DFT results

HSE06 gives an O vacancy with 2 N in place of 2 O beside it near the interface of amorphous Al2O3 on amorphous SiO2 (0.6 Å into the amorphous Al2O3 from interface 1) (remark: one site in one model; a metastable level; the glass itself may hold the carrier; a nearby site is lower; a lower state of another sort isn't counted; includes a wider rearrangement of the stack; this method missed its lab check) an E(+1/0) − E$_{V}$, with E$_{V}$ of amorphous Al$_{2}$O$_{3}$ of 0.55 eV.